Calculated properties

low-density a-InGaZnO₄ (ρ = 5.24 g/cm³), O atom (bonded to 3 In and 1 Zn; 3.27 Å from the defect) at an O vacancy holding two H (charge 0; as two H on metals; the missing O was bonded to 2 In and 1 Ga; nearest metals Ga at 1.8 Å, In at 2.3 Å, In at 2.4 Å, Ga at 3.2 Å and Ga at 3.4 Å)
functional: LAK on r²SCAN geometries
remark: such values missed their lab check; a learned potential made the glass; the sign means little, as η is near 1
quadrupole coupling C_Q of ¹⁷O: -2.12 MHz

second transition state in the aqueous cleavage of the Si-H bond of SiHF2-H by OH⁻, 3 further explicit waters, etchant at 1 mol/L, associative path; at this point: Si-H breaks
functional: ωB97M-V/SMD//B3LYP-D4
Si-H Wiberg bond order (bond to the leaving group): 0.13
intrinsic atomic orbital charge on the central Si: 1.74 e
intrinsic atomic orbital charge on the leaving H: -0.56 e

O vacancy occupied by a single H atom in amorphous In-Ga-Zn-O (In:Ga:Zn = 1:1:2), mean over sites, Fermi level at the conduction band minimum, against ½O2 and ½H2
functional: DFT (r2SCAN)
remark: a learned potential made the glass; not checked against measurements; some of its traps are shallow in r2SCAN, and may ionise in a larger cell
formation energy (charge -1): 4.64 eV

the (010) surface of monoclinic (P21/c) HfO2, bare, lowest termination found
functional: r²SCAN+rVV10
remark: not checked against measurements
surface energy: 1.82 J/m²

pre-reactive complex for the protonolysis reaction AlF₃ + HCl → AlClF₂ + HF in the gas phase, singlet
functional: r²SCAN-D4//ωB97X-D3(BJ)
remark: not checked against measurements
enthalpy at 298 K relative to the separated reactants: -52.2 kJ/mol

gas-phase reaction C6H5NH2 + Si(O)(OSiH3)2 → Si(OH)(OSiH3)2(NHC6H5), second reactant: a molecular model of a silanone, which is an Si=O; surface modeled: silica
functional: PBE0-D3(BJ)//ωB97X-D3(BJ)
remark: not checked against measurements
activation enthalpy at 298 K (from separated reactants, singlet path): -98.1 kJ/mol

gas-phase electron-impact dissociative ionization e + TiClI → TiI⁺ + Cl + 2e
functional: ωB97M-V//ωB97X-D3(BJ)
remark: not checked against measurements
thermochemical threshold energy at 0 K: 11.83 eV

C5H7O2* (acac) → CH₃CCHC(CH₃)O* + O* on mixed Al/Co-terminated CoAl(110), acac: acetylacetonate
functional: harmonic transition-state theory on RPBE//rev-vdW-DF2
log10 of the forward rate constant in s⁻¹ (200 °C): 7.9
log10 of the forward rate constant in s⁻¹ (300 °C): 8.9
log10 of the forward rate constant in s⁻¹ (400 °C): 9.5
log10 of the backward rate constant in s⁻¹ (300 °C, per site at unit coverages): 6.2

InGaZnO₄ (R3m) containing 3.1×10²¹ cm⁻³ of Zr_Zn defects (25% of Zn sites), crystal with Ga and Zn in separate layers, periodic array of neutral dopants, at the undoped r2SCAN lattice, no spin-orbit coupling
functional: DFT (r2SCAN)
remark: not checked against measurements
number of free electrons per dopant: 2

the aqueous cleavage of the Si-N bond of Si(NH2)3-N(SiH3)2 (a cluster model of silicon nitride) by water (helped by NH4⁺), 3 further explicit waters, etchant at 1 mol/L, associative path
functional: r²SCAN-D4/SMD//B3LYP-D4
remark: this method missed its lab check
Gibbs energy of the seventh transition state relative to the separated reactants (Si-N breaks, 25 °C): 11.0 kJ/mol
Gibbs energy of the product complex relative to the separated reactants (25 °C): -73.6 kJ/mol

amorphous In-Ga-Zn oxide (In:Ga:Zn = 1:3:2), In atom (neighbours O at 2.06, 2.07, 2.14, 2.16 and 2.34 Å; nearest metal In at 3.34 Å; 3.65 Å from the defect) at an O vacancy holding one H (charge 0; as H on metal; the missing O was bonded to 2 Ga and 1 Zn; nearest metals Ga at 1.7 Å, Zn at 1.9 Å, Ga at 1.9 Å, Ga at 2.9 Å and Zn at 3.5 Å)
functional: HSE06 on r²SCAN geometries
remark: a learned potential made the glass; this form is never the stable one in HSE06
net s spin on the atom (in its PAW sphere): 0.001 electrons
net p spin on the atom (in its PAW sphere): 0.001 electrons
net d spin on the atom (in its PAW sphere): 0.000 electrons

Al₂SiO₅ in the amorphous state, reaction Al-O + HF → Al-F + H-O of one molecule with one Al-O bond, at one 1.75 Å bond picked as typical, with the attacked Al bonded to 4 O, and the leaving O to 3 Al at angles of 93° and 146° to the bond
functional: r²SCAN+rVV10
remark: a learned potential made the glass; a higher saddle may lie on the way
calculated gap of the cell at Γ (at the transition state): 4.51 eV

gaseous tetraisopropoxotitanium (Ti(OiPr)4), Ti atom (bonded to 4 O), isolated molecule
functional: r²SCAN ΔSCF on r²SCAN+rVV10 geometries
remark: its calibration, in a metal, may not carry over; less sure for a transition metal in a compound
core-level Ti 2p3/2 binding energy (from the vacuum level, calibrated to one measured line): 462.30 eV

zinc blende GaN co-doped with 12.5% Mg and 12.5% Ti on the cation sites, stress-free, one quasi-random Ga36Mg6Ti6N48 cell
functional: DFT (PBEsol)
remark: not checked against measurements
energy relative to the wurtzite phase: 0.7 meV per formula unit

pristine RuAl (110) facet, Ru atom (bonded to 4 O, and to 2 Al and 2 Ru of the surface) of intact adsorbed RuO4, coverage 1.00 per nm²
functional: PBEsol ΔSCF on r²SCAN+rVV10 geometries
remark: its lab check passed, but had no case like this; partly dissociated, with a bond stretched by over 18%; at best metastable, as a reacted form is lower; less sure for a transition metal in a compound
core-level Ru 3d5/2 binding-energy shift (relative to the substrate's own line): 0.86 eV

the reactant complex of the gas-phase abstraction NbBr5 + CH3 → NbBr4 + CH3Br, doublet
functional: PBE0-D3(BJ)//ωB97X-D3(BJ)
remark: not checked against measurements
enthalpy at 298 K relative to the separated reactants: -23.2 kJ/mol

Sc(N(CH3)2)3 adsorbed on Al/Sc-terminated Al3Sc(111)
functional: rev-vdW-DF2
zero-point energy change on adsorption: 0.05 eV
net Bader charge on the adsorbate: -0.49 e
work function change on adsorption (one adsorbate per 2.03 nm²): -0.62 eV
highest harmonic wavenumber of the adsorbate: 3003 cm-1

4H-SiC (P63mc), P on Si's site next to interstitial H, on the hexagonal site of Si, net spin 1 μB at charge +1 and 0 μB at charge 0, in a metastable form at charge 0
functional: DD-r²SCAN + one-dimensional multiphonon theory with HSE06 coupling
remark: one charge is never the lowest (negative U); other routes probably dominate; such values missed their lab check badly, and real capture can be far faster
direct multiphonon capture cross-section at 300 K (hole capture at charge 0): 1.4e-21 cm²

SF₆ on the clean bixbyite Y₂O₃(111) surface, coverage 0.52 per nm², intact
functional: r²SCAN+rVV10
remark: at best metastable, as a reacted form is lower in r2SCAN+rVV10
shortest bond from adsorbate F to surface Y: 2.78 Å
largest change in S-F bond length on adsorption: 0.024 Å

fcc Al(111) with one surface Al vacancy per cell, 111 Å² surface cell
functional: LAK + Boltzmann transport
remark: the same calculation in r2SCAN missed its lab check
diffuseness 1 - p of electron scattering (share of drift momentum lost, 0 if specular): 0.640
added resistivity times thickness per surface of a thick film: 6.19 μΩ cm nm
diffuse-scattering cross-section per defect: 18.0 Å²
rise in resistivity times thickness over the clean surface's, scaled to one defect per nm²: 1.74 μΩ cm nm

gas-phase dissociation MoO2(OMe)2⁻ → MoO2(OMe)⁻ + OCH3
functional: ωB97M-V//ωB97X-D3(BJ)
remark: not checked against measurements
dissociation energy at 0 K: 3.59 eV

polar orthorhombic (Pca21) ZrO2, clamped to the polar phase's (001) plane at +2% biaxial strain, in its own lowest orientation
functional: DFT (r2SCAN)
remark: not checked against measurements
shortest edge of the pseudocubic cell: 5.015 Å
middle edge of the pseudocubic cell: 5.173 Å
longest edge of the pseudocubic cell: 5.392 Å

Mn substituting for Al at the Σ5 (310)[001] symmetric tilt grain boundary in CsCl-type NiAl, 1.29 solute atoms per nm²
functional: RPBE
remark: not checked against measurements
segregation energy from the same sort of site in bulk NiAl (negative if bound) (most stable site): -0.07 eV

substitutional Ag at a site 2.5 Å below the Cu(110) surface
functional: r²SCAN+rVV10 on rescaled rev-vdW-DF2 geometries
remark: the same calculation in rev-vdW-DF2 missed its lab check on pure metals
substitution energy (Ag taken from solid Ag, Cu returned to solid Cu): 0.55 eV
segregation energy (from the like site 3.7 Å deep, negative if this site is favored): 0.04 eV

alpha-quartz GeO2 (P3121), interstitial C, in the growth that favours it most, with chemical potentials relative to the elements of 0 eV for C
functional: r²SCAN with HSE06 band edges
remark: a lower state may be missing; an unsure finite-size correction; not converged with the cell's size; not checked against measurements
formation energy with Fermi level at valence band top (charge +4): -6.29 eV

one Co atom on suspended single-layer 1H-WSe₂ with a pair of neighbouring V_Se in the upper face
functional: HSE06+rVV10 on r²SCAN+rVV10 geometries
remark: the same calculation in r2SCAN+rVV10 missed its lab check
binding energy (at its deepest site, against the free atom, positive if bound): 3.21 eV
energy relative to the free atom (at the transition state for passing through): -0.82 eV
energy relative to an adatom on the pristine sheet (at its deepest site): -2.42 eV
energy relative to an adatom on the pristine sheet (at the transition state for passing through): -0.03 eV

amorphous In-Zn mixed oxide with a molar In-to-Zn ratio of 1:3, H atom (neighbours Zn at 1.67 Å (which has 2 O), Zn at 1.77 Å (4 O); nearest O at 2.30 and 2.66 Å) at an O vacancy holding two H (charge +1; as two H on metals; the missing O was bonded to 4 Zn; nearest metals Zn at 1.7 Å, Zn at 2.0 Å, Zn at 2.5 Å, Zn at 3.2 Å and Zn at 3.5 Å)
functional: DFT (r2SCAN)
remark: a learned potential made the glass; the structure isn't a minimum in HSE06; this form is never the stable one in HSE06
isotropic ¹H hyperfine coupling: 370 MHz
principal ¹H hyperfine value (smallest in size): 369 MHz
principal ¹H hyperfine value (middle in size): 370 MHz
principal ¹H hyperfine value (largest in size): 373 MHz

sulfur-doped InAs (F-43m) with a dopant concentration of 5.6×10²⁰ atoms/cm³ (3.12% of the arsenic replaced), periodic array of neutral dopants, at the undoped r2SCAN+rVV10 lattice, no spin-orbit coupling
functional: HSE06 on r²SCAN geometries
remark: not checked against measurements
Fermi level above the conduction band edge (undoped host with as many electrons in rigid bands): 1.359 eV
density of states at the Fermi level (undoped host with as many electrons in rigid bands): 3e+21 per eV per cm³

TiO₂ in its anatase form, (101) film at 0% biaxial strain, space group I41/amd
functional: DFT-LDA
remark: not checked against measurements
calculated band gap: 2.11 eV

conversion of the SiH₂OC(CH₃)(CHC(CH₃)(O)) adsorbate to acetylacetonate and SiH₂ adspecies at the Si-terminated (011) face of IrSi (Miller indices for a unit cell with b < a < c), acac: acetylacetonate
functional: optB88-vdW//rev-vdW-DF2
remark: the same calculation in rev-vdW-DF2 missed its lab check; the saddle is mainly another motion than the bond's breaking
activation barrier from the adsorbed reactant: 1.16 eV

Me-amd* + SiI₂* formation from SiI₂N(C(CH₃)(NCH₃))(CH₃)* on (100)-oriented, Co/Si-terminated CoSi, Me-amd: N,N'-dimethylacetamidinate
functional: optB88-vdW//rev-vdW-DF2
remark: the same calculation in rev-vdW-DF2 missed its lab check; further bonds break past the saddle
activation barrier from the adsorbed reactant: 0.12 eV

aqueous-phase conversion of [SbF₂(OH)₂]⁻ to [SbF₃(OH)]⁻ by HF with release of H₂O
functional: PBE0-D3(BJ)/SMD//B3LYP-D4 with 12 explicit outer waters
remark: not checked against measurements, and ωB97M-V/SMD's mean absolute error on binding constants is 1.8 log units
log10 of the equilibrium constant at 25 °C: 1.7